Calculations on the point defect Tiᵢ in zincblende gallium arsenide (space group F4̄3m) (charge +1, spin 3/2, about Td symmetry, nucleus: Ga with 4 As at 2.39 to 2.53 Å and 1 Ti at 2.63 Å, 2.63 Å from the atom with the most spin, mean of 4 alike) with DD-PBE0 on HSE06 geometries (remark: the isotropic part lacks core polarization) yield a Fermi contact term for ⁶⁹Ga of 14.2 MHz and a dipolar hyperfine coupling T(⁶⁹Ga) (A∥ = A_iso + 2T) of 4.34 MHz.